{"formula": "monoclinic intermetallic Nb2W2Mo", "sg": "Cm", "xc": "PET-OMat-S (machine-learned potential)", "K_0 [GPa]": 233}
{"formula": "monoclinic Al3V3C4O4", "sg": "Pm", "xc": "PET-OMat-S (machine-learned potential)", "K_0 [GPa]": 88}